Computed values

When a (100)-oriented film of TaW₄Mo₄ (film thickness ~10 Å, plane indexed on the ordered lattice, Ti replacing the outermost Mo atoms) is calculated with r2SCAN meta-GGA, the density of states within about 0.2 eV of the Fermi level is 0.950 states/eV per atom.
We ran MS-PBEl on ordered CdI₀.₂₅Br₁.₇₅ in Pm (remark: doubtful: it includes the strain energy of another functional's geometry) and found that its formation energy is -0.8 eV/atom.
When Cs₂Rb₂Na₈As₃P in Fmm2 is calculated with SevenNet-0 (machine-learned potential) (remark: doubtful: it relaxed to a cell whose proportions differ from the given one's by over 8%), the bulk modulus is 12 GPa.
When a neutral Ni-on-Ag antisite defect (NiAg) in NiAgS₄ in P2/c (supercell size: 24 atoms) is calculated with AM05, the density of states within about 0.4 eV of the Fermi level is 0.498 states/eV per atom.
When a neutral Zr-on-Mg antisite defect (ZrMg) in MgZr₃N in Pmmm (supercell size: 30 atoms) is calculated with DFT (PBEsol), the density of states within about 0.4 eV of the Fermi level is 0.720 states/eV per atom.
We ran DFT-LDA on Hf₃Ti₂S₂Se₈ in C2/m and found that its theoretical gap between filled and empty levels is 0.000 eV.
We ran HSE06 hybrid DFT on a (110)-oriented film of WIr₂Al (roughly 10 Å in thickness, outermost Al sites occupied by Cu) (remark: doubtful) and found that its work function is 5.0 eV.
When the (10-11) surface of Co3Al4 in R-3m (10.2 Å film) is calculated with PBEsol+DMFT, the theoretical band gap is 0.0 eV.